Relaxed structures from a DFT study of the etch step (*N)Si(OH)3 + H2O(g) → *NH + Si(OH)4(g) (H2O breaking the last Si-N back bond, with a neighbouring group of the surface as the proton's relay; once the site has reacted with 2 H2O; the site also has a dative bond to *NH2) on β-Si3N4(10-10) with 4.5 NH2 and 4.5 NH per nm²

They can include metastable forms, forms that only their symmetry keeps from distorting, and reference structures, such as a clean host or a free molecule. Many lattices were held, and may come from another functional. Learned potentials proposed many of the starting structures, and made any amorphous part.

A slab (33 H, 53 N, 3 O and 36 Si atoms), relaxed in r2SCAN+rVV10 with the first 48 atoms held:
125
Lattice="11.5584 0 0 -1.5723 11.451 0 0 0 22.5" pbc="T T F"
H 10.957 0.417 6
H 8.768 2.325 6
H 6.58 4.234 6
H 4.391 6.142 6
H 2.203 8.051 6
H 0.014 9.96 6
H 4.838 0.961 7.159
H 2.649 2.869 7.159
H 0.461 4.778 7.159
H 9.831 6.686 7.159
H 7.642 8.595 7.159
H 5.454 10.504 7.159
Si 10.872 0.317 7.477
Si 8.683 2.225 7.477
Si 6.495 4.134 7.477
Si 4.306 6.042 7.477
Si 2.118 7.951 7.477
Si -0.071 9.859 7.477
N 5.232 0.477 7.955
N 9.247 0.663 7.975
N 3.044 2.386 7.955
N 7.058 2.571 7.975
N 0.855 4.294 7.955
N 4.87 4.48 7.975
N 10.225 6.203 7.955
N 2.681 6.388 7.975
N 8.037 8.111 7.955
N 0.493 8.297 7.975
N 5.848 10.02 7.955
N 9.863 10.205 7.975
N 0.355 1.511 8.179
N 9.725 3.42 8.179
N 7.536 5.328 8.179
N 5.348 7.237 8.179
N 3.159 9.145 8.179
N 0.971 11.054 8.179
Si 1.998 1.187 8.629
Si -0.191 3.095 8.629
Si 9.18 5.003 8.629
Si 6.991 6.912 8.629
Si 4.803 8.82 8.629
Si 2.614 10.729 8.629
Si 6.138 1.516 8.997
Si 3.95 3.425 8.997
Si 1.761 5.333 8.997
Si -0.427 7.242 8.997
Si 8.943 9.15 8.997
Si 6.754 11.059 8.997
N 7.258 0.608 9.929
N 5.077 2.516 9.925
N 2.871 4.402 9.945
N 0.691 6.322 9.942
N 10.053 8.23 9.936
N 7.866 10.145 9.933
N 2.07 1.218 10.378
N -0.084 3.165 10.362
N 9.298 5.091 10.362
N 7.114 7.004 10.363
N 4.936 8.918 10.355
N 2.712 10.836 10.395
Si 1.03 2.25 11.331
Si 10.424 4.176 11.314
Si 8.24 6.095 11.316
Si 6.049 7.994 11.324
Si 3.892 9.933 11.303
Si 3.241 0.403 11.379
Si 7.412 0.782 11.642
Si 5.237 2.692 11.631
Si 8.023 10.306 11.642
Si 3.013 4.547 11.666
Si 0.827 6.463 11.67
Si 10.196 8.374 11.66
N 9.037 0.431 12.111
N 6.872 2.362 12.079
N 4.659 4.241 12.131
N 2.472 6.131 12.124
N 9.68 9.982 12.061
N 0.234 8 12.167
H 0.92 8.756 12.164
N 4.221 1.49 12.265
N 1.973 3.33 12.285
N -0.227 5.259 12.291
N 9.133 7.187 12.305
N 6.969 9.097 12.3
N 4.833 11.001 12.31
N 9.543 3.171 12.418
N 7.36 5.073 12.41
N 5.178 6.952 12.406
N 3.151 8.884 12.435
N 0.137 1.266 12.451
N 0.829 11.068 12.725
Si 10.069 1.587 12.893
Si 7.911 3.497 12.861
Si 5.727 5.388 12.871
Si 3.533 7.282 12.856
H 5.434 10.39 12.87
Si -0.897 11.128 12.902
H 7.339 8.641 13.126
H 3.86 1.731 13.18
H -0.001 4.902 13.209
H 9.481 6.758 13.154
H 2.018 3.108 13.273
H 2.992 9.37 13.316
H 3.795 11.283 13.628
Si 1.606 11.034 14.308
O 3.215 11.012 14.397
N 9.934 1.317 14.588
N 7.775 3.209 14.559
N 5.601 5.14 14.579
N 3.33 7.094 14.566
N -1.214 10.707 14.562
H 9.357 10.525 14.699
H 6.842 3.422 14.906
H 4.69 5.439 14.928
H 2.363 7.201 14.857
O 2.647 0.998 15.012
H 9.028 1.602 14.951
H 10.661 1.746 15.149
H 8.441 3.728 15.123
H 6.306 5.635 15.116
H 3.87 7.746 15.127
H 0.227 9.606 15.115
O 1.201 9.7 15.153
H -0.967 11.424 15.236
H 3.144 1.235 15.801

A slab (33 H, 53 N, 3 O and 36 Si atoms), relaxed in r2SCAN+rVV10 with the first 48 atoms held:
125
Lattice="11.5584 0 0 -1.5723 11.451 0 0 0 22.5" pbc="T T F"
H 10.957 0.417 6
H 8.768 2.325 6
H 6.58 4.234 6
H 4.391 6.142 6
H 2.203 8.051 6
H 0.014 9.96 6
H 4.838 0.961 7.159
H 2.649 2.869 7.159
H 0.461 4.778 7.159
H 9.831 6.686 7.159
H 7.642 8.595 7.159
H 5.454 10.504 7.159
Si 10.872 0.317 7.477
Si 8.683 2.225 7.477
Si 6.495 4.134 7.477
Si 4.306 6.042 7.477
Si 2.118 7.951 7.477
Si -0.071 9.859 7.477
N 5.232 0.477 7.955
N 9.247 0.663 7.975
N 3.044 2.386 7.955
N 7.058 2.571 7.975
N 0.855 4.294 7.955
N 4.87 4.48 7.975
N 10.225 6.203 7.955
N 2.681 6.388 7.975
N 8.037 8.111 7.955
N 0.493 8.297 7.975
N 5.848 10.02 7.955
N 9.863 10.205 7.975
N 0.355 1.511 8.179
N 9.725 3.42 8.179
N 7.536 5.328 8.179
N 5.348 7.237 8.179
N 3.159 9.145 8.179
N 0.971 11.054 8.179
Si 1.998 1.187 8.629
Si -0.191 3.095 8.629
Si 9.18 5.003 8.629
Si 6.991 6.912 8.629
Si 4.803 8.82 8.629
Si 2.614 10.729 8.629
Si 6.138 1.516 8.997
Si 3.95 3.425 8.997
Si 1.761 5.333 8.997
Si -0.427 7.242 8.997
Si 8.943 9.15 8.997
Si 6.754 11.059 8.997
N 7.261 0.608 9.933
N 5.078 2.517 9.928
N 2.871 4.404 9.947
N 0.691 6.323 9.944
N 10.052 8.231 9.938
N 7.865 10.146 9.941
N 2.09 1.232 10.37
N -0.078 3.18 10.356
N 9.293 5.088 10.362
N 7.105 6.994 10.365
N 4.927 8.901 10.354
N 2.731 10.836 10.383
Si 1.049 2.267 11.308
Si 10.426 4.18 11.311
Si 8.23 6.086 11.318
Si 6.038 7.986 11.328
Si 3.898 9.926 11.31
Si 3.262 0.388 11.368
Si 5.23 2.686 11.64
Si 7.403 0.772 11.65
Si 3.014 4.556 11.668
Si 0.826 6.467 11.672
Si 10.182 8.359 11.661
Si 7.99 10.29 11.658
N 9.027 0.421 12.148
N 6.869 2.36 12.078
N 4.655 4.24 12.136
N 2.468 6.139 12.131
N 9.647 9.961 12.085
N 0.223 8.001 12.171
H 0.9 8.766 12.153
N 4.202 1.495 12.284
N 1.971 3.34 12.286
N -0.228 5.262 12.291
N 9.128 7.172 12.308
N 6.957 9.078 12.298
N 4.808 11.017 12.279
N 0.129 1.27 12.392
N 9.547 3.169 12.416
N 7.359 5.066 12.42
N 5.171 6.948 12.422
N 3.151 8.892 12.452
N 0.815 11.027 12.637
Si -0.881 11.144 12.761
Si 10.074 1.587 12.873
Si 7.911 3.485 12.861
Si 5.724 5.382 12.878
Si 3.528 7.293 12.865
H 3.72 1.791 13.124
H 9.482 6.735 13.15
H 5.175 10.562 13.106
H -0.022 4.918 13.219
H 7.27 8.669 13.169
H 1.966 3.148 13.281
H 2.902 9.441 13.28
H 4.898 0.083 13.719
Si 1.19 11.032 14.422
O 2.89 10.999 14.406
N -0.795 10.89 14.513
N 10.081 1.323 14.586
N 7.805 3.161 14.555
N 5.618 5.11 14.585
N 3.319 7.052 14.571
H -1.042 9.955 14.82
H 6.881 3.369 14.925
H 4.709 5.387 14.949
H 2.356 7.005 14.883
H 9.154 1.41 14.993
H 0.233 0.105 15.055
O 2.576 1.114 15.099
H 10.685 1.976 15.079
H 8.489 3.646 15.126
H 6.327 5.597 15.124
H 3.849 7.649 15.195
O 1.133 9.617 15.32
H 3.424 1.432 15.426
H 2.031 9.318 15.495

A slab (33 H, 53 N, 3 O and 36 Si atoms), relaxed in r2SCAN+rVV10 with the first 48 atoms held:
125
Lattice="11.5584 0 0 -1.5723 11.451 0 0 0 22.5" pbc="T T F"
H 10.957 0.417 6
H 8.768 2.325 6
H 6.58 4.234 6
H 4.391 6.142 6
H 2.203 8.051 6
H 0.014 9.96 6
H 4.838 0.961 7.159
H 2.649 2.869 7.159
H 0.461 4.778 7.159
H 9.831 6.686 7.159
H 7.642 8.595 7.159
H 5.454 10.504 7.159
Si 10.872 0.317 7.477
Si 8.683 2.225 7.477
Si 6.495 4.134 7.477
Si 4.306 6.042 7.477
Si 2.118 7.951 7.477
Si -0.071 9.859 7.477
N 5.232 0.477 7.955
N 9.247 0.663 7.975
N 3.044 2.386 7.955
N 7.058 2.571 7.975
N 0.855 4.294 7.955
N 4.87 4.48 7.975
N 10.225 6.203 7.955
N 2.681 6.388 7.975
N 8.037 8.111 7.955
N 0.493 8.297 7.975
N 5.848 10.02 7.955
N 9.863 10.205 7.975
N 0.355 1.511 8.179
N 9.725 3.42 8.179
N 7.536 5.328 8.179
N 5.348 7.237 8.179
N 3.159 9.145 8.179
N 0.971 11.054 8.179
Si 1.998 1.187 8.629
Si -0.191 3.095 8.629
Si 9.18 5.003 8.629
Si 6.991 6.912 8.629
Si 4.803 8.82 8.629
Si 2.614 10.729 8.629
Si 6.138 1.516 8.997
Si 3.95 3.425 8.997
Si 1.761 5.333 8.997
Si -0.427 7.242 8.997
Si 8.943 9.15 8.997
Si 6.754 11.059 8.997
N 7.261 0.613 9.929
N 5.074 2.512 9.925
N 2.87 4.404 9.945
N 0.696 6.323 9.947
N 10.051 8.226 9.934
N 7.866 10.146 9.934
N 4.947 8.923 10.348
N 2.066 1.211 10.382
N -0.086 3.165 10.364
N 9.291 5.094 10.363
N 7.108 7.007 10.363
N 2.715 10.841 10.389
Si 1.025 2.243 11.333
Si 10.421 4.181 11.312
Si 8.235 6.101 11.318
Si 6.052 8.003 11.325
Si 3.906 9.946 11.285
Si 3.231 0.383 11.391
Si 7.416 0.789 11.643
Si 5.232 2.678 11.632
Si 8.03 10.307 11.644
Si 3.006 4.54 11.664
Si 0.827 6.465 11.679
Si 10.197 8.379 11.656
N 9.689 9.989 12.048
N 9.039 0.435 12.113
N 6.87 2.368 12.088
N 4.65 4.228 12.12
N 2.474 6.122 12.155
N 0.235 8.004 12.162
H 0.912 8.767 12.158
N 4.216 1.479 12.267
N 1.966 3.327 12.286
N -0.228 5.26 12.29
N 9.132 7.192 12.3
N 6.97 9.104 12.3
N 4.837 11.009 12.3
N 9.533 3.183 12.416
N 7.338 5.091 12.415
N 5.171 6.965 12.416
N 3.161 8.898 12.405
N 0.129 1.271 12.463
N 0.827 11.04 12.725
Si 10.059 1.6 12.884
Si 7.902 3.515 12.868
Si 5.693 5.391 12.85
Si 3.516 7.309 12.856
H 5.425 10.404 12.879
Si -0.896 11.134 12.917
H 7.322 8.668 13.145
H 3.918 1.66 13.219
H -0.026 4.917 13.219
H 9.444 6.791 13.176
H 2.047 3.072 13.263
H 2.99 9.418 13.264
H 3.748 11.271 13.615
O 3.184 10.948 14.367
Si 1.566 10.964 14.354
N 5.467 5.095 14.538
N 9.905 1.349 14.587
N 7.789 3.26 14.573
N 3.147 7.353 14.557
N -1.181 10.928 14.61
H 4.604 4.662 14.83
H 8.968 1.567 14.919
H 6.884 3.553 14.932
H 1.684 8.784 14.9
H 9.45 11.247 14.893
H 2.929 6.479 15.014
H -0.948 10.02 14.995
H 10.561 1.882 15.149
H 8.501 3.754 15.102
H 3.788 7.877 15.144
O 1.121 9.563 15.076
O 2.702 0.838 15.215
H 5.784 5.76 15.229
H 1.736 0.753 15.335

A slab (33 H, 53 N, 3 O and 36 Si atoms), relaxed in r2SCAN+rVV10 with the first 48 atoms held:
125
Lattice="11.5584 0 0 -1.5723 11.451 0 0 0 25" pbc="T T F"
H 10.957 0.417 6
H 8.768 2.325 6
H 6.58 4.234 6
H 4.391 6.142 6
H 2.203 8.051 6
H 0.014 9.96 6
H 4.838 0.961 7.159
H 2.649 2.869 7.159
H 0.461 4.778 7.159
H 9.831 6.686 7.159
H 7.642 8.595 7.159
H 5.454 10.504 7.159
Si 10.872 0.317 7.477
Si 8.683 2.225 7.477
Si 6.495 4.134 7.477
Si 4.306 6.042 7.477
Si 2.118 7.951 7.477
Si -0.071 9.859 7.477
N 5.232 0.477 7.955
N 9.247 0.663 7.975
N 3.044 2.386 7.955
N 7.058 2.571 7.975
N 0.855 4.294 7.955
N 4.87 4.48 7.975
N 10.225 6.203 7.955
N 2.681 6.388 7.975
N 8.037 8.111 7.955
N 0.493 8.297 7.975
N 5.848 10.02 7.955
N 9.863 10.205 7.975
N 0.355 1.511 8.179
N 9.725 3.42 8.179
N 7.536 5.328 8.179
N 5.348 7.237 8.179
N 3.159 9.145 8.179
N 0.971 11.054 8.179
Si 1.998 1.187 8.629
Si -0.191 3.095 8.629
Si 9.18 5.003 8.629
Si 6.991 6.912 8.629
Si 4.803 8.82 8.629
Si 2.614 10.729 8.629
Si 6.138 1.516 8.997
Si 3.95 3.425 8.997
Si 1.761 5.333 8.997
Si -0.427 7.242 8.997
Si 8.943 9.15 8.997
Si 6.754 11.059 8.997
N 7.261 0.608 9.933
N 5.077 2.516 9.928
N 2.871 4.404 9.948
N 0.691 6.323 9.944
N 10.052 8.231 9.938
N 7.865 10.146 9.941
N 2.091 1.231 10.37
N -0.077 3.179 10.355
N 9.294 5.087 10.362
N 7.104 6.993 10.365
N 4.926 8.899 10.354
N 2.731 10.835 10.383
Si 1.049 2.266 11.307
Si 10.426 4.178 11.31
Si 8.23 6.084 11.318
Si 6.037 7.984 11.327
Si 3.897 9.925 11.31
Si 3.261 0.387 11.368
Si 7.403 0.771 11.65
Si 5.23 2.686 11.639
Si 3.013 4.555 11.669
Si 0.825 6.467 11.673
Si 10.182 8.358 11.662
Si 7.989 10.288 11.658
N 9.026 0.419 12.149
N 6.868 2.359 12.078
N 4.655 4.239 12.136
N 2.467 6.138 12.133
N 9.646 9.959 12.086
N 0.222 7.999 12.173
H 0.898 8.765 12.158
N 4.202 1.494 12.283
N 1.97 3.338 12.285
N -0.228 5.261 12.29
N 9.127 7.17 12.307
N 6.956 9.076 12.297
N 4.808 11.015 12.278
N 0.128 1.268 12.389
N 9.546 3.168 12.414
N 7.358 5.065 12.42
N 5.171 6.947 12.424
N 3.15 8.892 12.453
N 0.815 11.026 12.637
Si -0.881 11.143 12.761
Si 10.074 1.586 12.873
Si 7.91 3.484 12.861
Si 5.724 5.381 12.879
Si 3.528 7.293 12.867
H 3.724 1.786 13.127
H 9.481 6.733 13.148
H 5.176 10.56 13.105
H -0.019 4.916 13.218
H 7.263 8.667 13.17
H 1.974 3.135 13.278
H 2.906 9.441 13.282
H 4.897 0.084 13.718
Si 1.191 11.031 14.421
O 2.891 11 14.406
N -0.794 10.891 14.513
N 10.083 1.324 14.586
N 7.806 3.159 14.554
N 5.617 5.107 14.586
N 3.322 7.057 14.573
H -1.042 9.957 14.823
H 6.882 3.362 14.926
H 4.708 5.387 14.949
H 2.362 7.006 14.892
H 9.157 1.409 14.994
H 0.235 0.108 15.054
O 2.577 1.112 15.102
H 10.687 1.976 15.078
H 8.488 3.646 15.124
H 6.326 5.592 15.125
H 3.856 7.654 15.194
O 1.134 9.612 15.312
H 3.426 1.428 15.428
H 2.032 9.31 15.483

A slab (35 H, 53 N, 4 O and 36 Si atoms), relaxed in r2SCAN+rVV10 with the first 48 atoms held:
128
Lattice="11.5584 0 0 -1.5723 11.451 0 0 0 25" pbc="T T F"
H 10.957 0.417 6
H 8.768 2.325 6
H 6.58 4.234 6
H 4.391 6.142 6
H 2.203 8.051 6
H 0.014 9.96 6
H 4.838 0.961 7.159
H 2.649 2.869 7.159
H 0.461 4.778 7.159
H 9.831 6.686 7.159
H 7.642 8.595 7.159
H 5.454 10.504 7.159
Si 10.872 0.317 7.477
Si 8.683 2.225 7.477
Si 6.495 4.134 7.477
Si 4.306 6.042 7.477
Si 2.118 7.951 7.477
Si -0.071 9.859 7.477
N 5.232 0.477 7.955
N 9.247 0.663 7.975
N 3.044 2.386 7.955
N 7.058 2.571 7.975
N 0.855 4.294 7.955
N 4.87 4.48 7.975
N 10.225 6.203 7.955
N 2.681 6.388 7.975
N 8.037 8.111 7.955
N 0.493 8.297 7.975
N 5.848 10.02 7.955
N 9.863 10.205 7.975
N 0.355 1.511 8.179
N 9.725 3.42 8.179
N 7.536 5.328 8.179
N 5.348 7.237 8.179
N 3.159 9.145 8.179
N 0.971 11.054 8.179
Si 1.998 1.187 8.629
Si -0.191 3.095 8.629
Si 9.18 5.003 8.629
Si 6.991 6.912 8.629
Si 4.803 8.82 8.629
Si 2.614 10.729 8.629
Si 6.138 1.516 8.997
Si 3.95 3.425 8.997
Si 1.761 5.333 8.997
Si -0.427 7.242 8.997
Si 8.943 9.15 8.997
Si 6.754 11.059 8.997
N 7.261 0.606 9.933
N 5.082 2.52 9.926
N 2.875 4.406 9.943
N 0.692 6.321 9.942
N 10.054 8.228 9.938
N 7.864 10.141 9.942
N 2.099 1.252 10.375
N -0.081 3.194 10.357
N 9.281 5.089 10.36
N 7.093 6.994 10.365
N 4.914 8.897 10.354
N 2.724 10.835 10.385
Si 1.052 2.284 11.311
Si 10.423 4.191 11.316
Si 8.228 6.091 11.32
Si 6.036 7.991 11.33
Si 3.899 9.932 11.313
Si 3.268 0.398 11.374
Si 7.412 0.783 11.647
Si 5.239 2.694 11.638
Si 3.025 4.571 11.66
Si 0.834 6.461 11.663
Si 10.178 8.368 11.655
Si 7.992 10.3 11.658
N 9.035 0.434 12.146
N 6.878 2.372 12.075
N 4.668 4.256 12.119
N 2.481 6.156 12.113
H 0.917 8.767 12.132
N 9.655 9.972 12.078
N 0.233 8.006 12.17
N 4.2 1.514 12.308
N 1.997 3.344 12.285
N -0.203 5.255 12.285
N 9.145 7.172 12.286
N 6.956 9.092 12.281
N 4.8 11.042 12.257
N 0.132 1.286 12.395
N 9.547 3.186 12.427
N 7.363 5.084 12.438
N 5.175 6.967 12.446
N 3.157 8.909 12.473
N 0.816 11.041 12.645
Si -0.88 11.159 12.762
Si 10.077 1.601 12.88
Si 7.911 3.498 12.871
Si 5.725 5.393 12.886
Si 3.527 7.303 12.879
H 3.572 1.95 12.979
H 4.982 10.726 13.201
H 1.71 3.412 13.253
H -0.388 5.256 13.279
H 9.185 6.992 13.281
H 7.025 8.875 13.266
H 2.902 9.466 13.292
H 4.776 0.273 13.719
H -0.168 7.606 13.983
Si 1.177 11.066 14.437
O 2.874 11.103 14.398
N -0.795 10.853 14.512
N 10.087 1.318 14.588
N 7.807 3.161 14.56
N 5.61 5.098 14.587
N 3.285 7.035 14.571
H -1.074 9.909 14.772
H 6.877 3.338 14.931
H 2.33 6.893 14.879
O -0.443 7.415 14.905
H 9.163 1.413 14.999
H 4.699 5.362 14.954
H 0.242 0.055 15.078
O 2.489 1.113 15.145
H 10.7 1.961 15.085
H 8.475 3.664 15.135
H 6.319 5.565 15.142
H 3.797 7.591 15.243
H 3.324 1.512 15.408
H 0.07 8.086 15.387
O 1.203 9.646 15.351
H 2.119 9.403 15.52

A slab (35 H, 53 N, 4 O and 36 Si atoms), relaxed in r2SCAN+rVV10 with the first 48 atoms held:
128
Lattice="11.5584 0 0 -1.5723 11.451 0 0 0 25" pbc="T T F"
H 10.957 0.417 6
H 8.768 2.325 6
H 6.58 4.234 6
H 4.391 6.142 6
H 2.203 8.051 6
H 0.014 9.96 6
H 4.838 0.961 7.159
H 2.649 2.869 7.159
H 0.461 4.778 7.159
H 9.831 6.686 7.159
H 7.642 8.595 7.159
H 5.454 10.504 7.159
Si 10.872 0.317 7.477
Si 8.683 2.225 7.477
Si 6.495 4.134 7.477
Si 4.306 6.042 7.477
Si 2.118 7.951 7.477
Si -0.071 9.859 7.477
N 5.232 0.477 7.955
N 9.247 0.663 7.975
N 3.044 2.386 7.955
N 7.058 2.571 7.975
N 0.855 4.294 7.955
N 4.87 4.48 7.975
N 10.225 6.203 7.955
N 2.681 6.388 7.975
N 8.037 8.111 7.955
N 0.493 8.297 7.975
N 5.848 10.02 7.955
N 9.863 10.205 7.975
N 0.355 1.511 8.179
N 9.725 3.42 8.179
N 7.536 5.328 8.179
N 5.348 7.237 8.179
N 3.159 9.145 8.179
N 0.971 11.054 8.179
Si 1.998 1.187 8.629
Si -0.191 3.095 8.629
Si 9.18 5.003 8.629
Si 6.991 6.912 8.629
Si 4.803 8.82 8.629
Si 2.614 10.729 8.629
Si 6.138 1.516 8.997
Si 3.95 3.425 8.997
Si 1.761 5.333 8.997
Si -0.427 7.242 8.997
Si 8.943 9.15 8.997
Si 6.754 11.059 8.997
N 7.263 0.606 9.943
N 5.063 2.507 9.947
N 2.873 4.413 9.948
N 0.689 6.328 9.944
N 10.055 8.238 9.945
N 7.867 10.142 9.95
N 2.122 1.285 10.342
N 2.757 10.815 10.345
N -0.069 3.179 10.362
N 9.294 5.079 10.368
N 7.095 6.98 10.368
N 4.912 8.887 10.36
Si 3.269 0.379 11.276
Si 1.062 2.264 11.307
Si 10.417 4.161 11.316
Si 8.208 6.061 11.32
Si 6.015 7.963 11.332
Si 3.885 9.914 11.32
Si 7.387 0.752 11.667
Si 5.197 2.637 11.676
Si 3.008 4.54 11.674
Si 0.814 6.432 11.67
Si 10.142 8.336 11.671
Si 7.967 10.265 11.677
H 0.847 8.746 12.039
N 6.84 2.327 12.132
N 2.451 6.123 12.135
N 9.015 0.398 12.164
N 4.636 4.209 12.154
N 0.198 7.966 12.194
N 9.61 9.923 12.157
N 4.162 1.432 12.286
N 1.947 3.34 12.314
N -0.234 5.232 12.331
N 9.128 7.12 12.325
N 6.951 9.038 12.292
N 0.762 10.849 12.318
N 4.781 11.01 12.273
N 0.149 1.22 12.363
N 9.539 3.129 12.402
N 7.339 5.032 12.411
N 5.143 6.925 12.42
N 3.129 8.897 12.481
Si -0.841 11.101 12.732
Si 10.091 1.552 12.856
Si 7.905 3.458 12.87
Si 5.705 5.358 12.881
Si 3.503 7.286 12.881
H 9.613 6.574 13.032
H 0.238 4.696 13.054
H 4.313 1.074 13.226
H 2.257 2.9 13.175
H 7.197 8.676 13.204
H 1.314 10.657 13.196
H 4.871 10.755 13.248
H 2.775 9.405 13.299
H 0.021 7.931 14.028
N 10.155 1.268 14.571
N 7.85 3.158 14.569
N 5.619 5.115 14.594
N 3.27 7.052 14.582
N -0.77 10.858 14.551
H -0.854 9.845 14.747
O 2.005 10.716 14.697
H 2.296 6.949 14.849
H 9.94 11.326 14.923
H 9.249 1.366 15.02
H 10.808 1.888 15.047
H 6.937 3.364 14.968
H 4.724 5.438 14.96
O -0.176 8.036 14.996
H 8.553 3.645 15.113
H 6.346 5.607 15.104
H -0.819 7.347 15.192
H 3.67 7.769 15.178
O 2.113 1.538 15.337
Si 0.779 11.357 15.42
H 2.803 2.083 15.724
O 0.518 10.928 16.982
H 0.912 10.08 17.204

A slab (35 H, 53 N, 4 O and 36 Si atoms), relaxed in r2SCAN+rVV10 with the first 48 atoms held:
128
Lattice="11.5584 0 0 -1.5723 11.451 0 0 0 25" pbc="T T F"
H 10.957 0.417 6
H 8.768 2.325 6
H 6.58 4.234 6
H 4.391 6.142 6
H 2.203 8.051 6
H 0.014 9.96 6
H 4.838 0.961 7.159
H 2.649 2.869 7.159
H 0.461 4.778 7.159
H 9.831 6.686 7.159
H 7.642 8.595 7.159
H 5.454 10.504 7.159
Si 10.872 0.317 7.477
Si 8.683 2.225 7.477
Si 6.495 4.134 7.477
Si 4.306 6.042 7.477
Si 2.118 7.951 7.477
Si -0.071 9.859 7.477
N 5.232 0.477 7.955
N 9.247 0.663 7.975
N 3.044 2.386 7.955
N 7.058 2.571 7.975
N 0.855 4.294 7.955
N 4.87 4.48 7.975
N 10.225 6.203 7.955
N 2.681 6.388 7.975
N 8.037 8.111 7.955
N 0.493 8.297 7.975
N 5.848 10.02 7.955
N 9.863 10.205 7.975
N 0.355 1.511 8.179
N 9.725 3.42 8.179
N 7.536 5.328 8.179
N 5.348 7.237 8.179
N 3.159 9.145 8.179
N 0.971 11.054 8.179
Si 1.998 1.187 8.629
Si -0.191 3.095 8.629
Si 9.18 5.003 8.629
Si 6.991 6.912 8.629
Si 4.803 8.82 8.629
Si 2.614 10.729 8.629
Si 6.138 1.516 8.997
Si 3.95 3.425 8.997
Si 1.761 5.333 8.997
Si -0.427 7.242 8.997
Si 8.943 9.15 8.997
Si 6.754 11.059 8.997
N 7.264 0.609 9.941
N 5.07 2.513 9.936
N 2.87 4.414 9.946
N 10.044 8.229 9.949
N 0.691 6.325 9.95
N 7.868 10.144 9.954
N 2.145 1.305 10.342
N 2.768 10.828 10.349
N -0.085 3.17 10.356
N 9.281 5.071 10.366
N 7.092 6.974 10.367
N 4.93 8.889 10.357
Si 3.201 0.3 11.318
Si 1.049 2.245 11.294
Si 10.408 4.153 11.312
Si 8.195 6.044 11.32
Si 6.017 7.954 11.327
Si 3.876 9.902 11.294
Si 7.384 0.736 11.661
Si 5.165 2.609 11.658
Si 2.978 4.524 11.67
Si 0.804 6.432 11.681
Si 10.121 8.319 11.682
Si 7.965 10.251 11.685
H 0.748 8.805 12.016
N 6.807 2.296 12.135
N 4.607 4.17 12.132
N 8.997 0.38 12.175
N 2.44 6.097 12.178
N 0.176 7.961 12.188
N 9.586 9.898 12.193
N 0.133 1.201 12.341
N 4.179 1.361 12.344
N 1.943 3.315 12.288
N -0.256 5.232 12.312
N 9.08 7.119 12.33
N 6.916 9.042 12.316
N 0.757 10.756 12.316
N 4.767 10.99 12.297
N 9.514 3.122 12.394
N 7.304 5.016 12.405
N 5.132 6.909 12.406
N 3.103 8.867 12.412
Si -0.797 11.073 12.689
H 4.837 0.718 12.805
Si 10.084 1.542 12.838
Si 5.655 5.331 12.846
Si 7.873 3.441 12.852
Si 3.49 7.289 12.875
H 2.398 9.356 12.967
H 9.496 6.643 13.123
H 7.297 8.585 13.137
H 5.146 10.511 13.106
H 0.075 4.803 13.167
H 2.055 3.032 13.256
H 3.249 1.484 13.74
H 0.354 8.107 14.02
N 5.361 5.104 14.534
N -0.838 10.989 14.549
N 10.124 1.287 14.567
O 2.698 1.575 14.589
N 7.82 3.128 14.554
N 3.203 7.266 14.598
H 11.395 0.003 14.833
H 4.942 4.236 14.835
H -0.886 10.006 14.83
H 9.197 1.364 14.977
H 10.705 1.971 15.048
H 6.897 3.103 14.966
H 3.521 6.399 15.023
H 1.491 7.707 14.965
O 0.615 8.184 14.971
H 8.418 3.707 15.133
H 3.684 8.026 15.073
H 5.973 5.486 15.241
H 1.309 9.624 15.335
Si 2.181 0.275 15.373
O 1.659 10.527 15.59
O 1.581 0.844 16.787
H 1.796 0.325 17.564
